With r²SCAN, we obtain for an O atom (bonded to 1 In, 1 Ga and 1 Zn; 3.26 Å from the defect) at an O vacancy (charge +2; the missing O was bonded to 1 In and 3 Zn; nearest metals Zn at 2.0 Å, In at 2.2 Å, Zn at 2.4 Å, Zn at 2.7 Å and Zn at 3.3 Å) in amorphous form of InGaZnO4 (remark: such values missed their lab check; a learned potential made the glass; includes a lasting rearrangement of the glass; the sign means little, as η is near 1) a ¹⁷O quadrupole coupling C_Q (eQV_zz/h) of -3.04 MHz and an EFG asymmetry parameter η of 0.94.